Task: estimate the HISS result for a silicon dangling bond (three carbon neighbors) with added fluorine near the interface between SiO<sub>2</sub> and the polar faces of 4H-SiC (model 3) (4H-SiC(0001) Si-face/SiO<sub>2</sub>, interface no. 1, 0.7 Å on the semiconductor side) (remark: one site in one model; shallow levels aren't counted; a lower structure may be missing).
Answer: thermodynamically stable charge state over the entire 4H-SiC band gap 0.00 e